## the third transition state in the aqueous cleavage of the Sn-O bond of Sn(OH)3-OSn(OH)3 (a cluster model of SnO2) by HF2⁻, no further explicit waters, etchant at 1 mol/L, a path on which the metal first binds the new group; at this point: H transfer
B3LYP-D4/C-PCM results
Sn-O distance (bond to the leaving group): 2.006 Å
magnitude of the imaginary frequency: 1259 cm-1